DFT results

Formula, Space group, Case, Method, Remark, Result
orthorhombic VOBr3, No. 39, -, HSE06+D3, -, V/N 36 A^3/atom
monoclinic Na2Se5, No. 12, shear strain of +0.75% between the [001] and [010] directions, DFT-HSE06, -, calculated E_g (direct) 1.610 eV; median photon energy hν for optical transitions 3.555 eV; strain-induced change in total energy 0.015 meV/atom; shear stress 0.032 GPa
Co2AgSi4, R-3m, -, DFT (LDA), -, electronic density of states near the Fermi level (within about 0.2 eV) 0.379 states/eV per atom
TaNb6WC4, P3m1, -1% biaxial strain in the (0001) plane, DFT-HSE06, -, electronic density of states near the Fermi level (within about 0.4 eV) 0.274 states/eV per atom; strain-induced change in total energy 4.771 meV/atom; half-trace of the in-plane stress tensor (compression negative) -5.693 GPa
monoclinic HfNi3Si4, No. 6, -, PET-OMat-S (machine-learned potential), -, Hill shear modulus 44.74 GPa; polycrystalline Young's modulus (Hill) 121.9 GPa; ν (Hill average) 0.363; polycrystalline longitudinal sound velocity 5.449 km s⁻¹; transverse elastic wave velocity in the polycrystal 2.529 km s⁻¹; θ_D from elastic constants 353.1 K
hexagonal MgIn2P2, No. 194, -, DFT-PBEsol, -, electronic density of states near the Fermi level (within about 0.2 eV) 0.064 states/eV per atom; Hill shear modulus 32.99 GPa; polycrystalline Young's modulus (Hill) 84.05 GPa; C11 111.5 GPa; C12 37.78 GPa; C13 32.84 GPa
C10H2I2O2S2, C2/c, -, vdW-DF3-opt2, doubtful, m_e* 3.96 m_e
NaScAsH, P63mc, -, DFT-PBEsol, -, V/N 19 A^3/atom
tetragonal plutonium diselenide, No. 129, -, DFT (LDA), doubtful: it includes the strain energy of another functional's geometry, E_form -1.3 eV atom⁻¹
monoclinic Sn3Pb3S2Te4, No. 6, [100] axis strained uniaxially by +0.5%, DFT-HSE06, -, unit-cell edge length a 7.706 Å; lattice constant b 4.411 Å; lattice constant c 11.03 Å; crystallographic density D_x 6.879 g/cm^3; nearest-neighbor distance averaged over all atoms 2.908 Å; shortest Sn nearest-neighbour distance 2.677 Å
orthorhombic EuZnIn, No. 44, "(001)-plane biaxial strain: +1.6%, cell clamped out of plane", DFT-r2SCAN, -, electronic density of states near the Fermi level (within about 0.2 eV) 0.983 states/eV per atom; spin polarisation in the vicinity of the Fermi level 71.92 %; maximum local spin moment 6.970 μB; strain-induced change in total energy 4.092 meV/atom; half-trace of the in-plane stress tensor (compression negative) 1.606 GPa
RbIBr6, P-1, -, DFT-r2SCAN, -, "crystallographic density D_x 3.701 g/cm^3; nearest-neighbor distance averaged over all atoms 2.719 Å; unit-cell edge length a 5.503 Å; lattice constant b 7.341 Å; lattice constant c 8.396 Å; ⟨d_NN⟩ (Rb site, 6-fold coordination) 3.593 Å"
C18H12N2Se2, P-1, at 6 GPa, r2SCAN+D3(BJ), -, electronic density of states near the Fermi level (within about 0.4 eV) 0.050 states/eV per atom
orthorhombic YNiCu, No. 51, -, DFT-r2SCAN, -, E_form -0.3 eV atom⁻¹
tetragonal MoRh, No. 123, (001) in-plane biaxial strain of -0.8%, DFT-r2SCAN, -, V/N 14 A^3/atom
α-TeO2, P41212, +1% biaxial strain in the (001) plane, DFT-PBEsol, -, m_e* 0.83 m_e